Simulation summary

a-SiO2 with an OH site density of 4.1 sites/nm², MoO2Cl2 adsorbed on a full inhibitor layer of ethanol (bound by EtOH + OH* → C2H5O* + H2O; 3.4 per nm²), less one molecule per cell,, surface cell area 1.45 nm²; transition-state theory on optB88-vdW//r²SCAN+rVV10 (remark: not checked against measurements; one patch of a glass that a learned potential made; the slab has a lower form; with estimated vibrations); Arrhenius activation energy of molecular desorption at 400 °C: 0.72 eV; common logarithm of k_des in s⁻¹ for the molecularly adsorbed species leaving intact at 250 °C: 10.4; common logarithm of k_des in s⁻¹ for the molecularly adsorbed species leaving intact at 400 °C: 12.0; common logarithm of k_des in s⁻¹ for the molecularly adsorbed species leaving intact at 550 °C: 13.0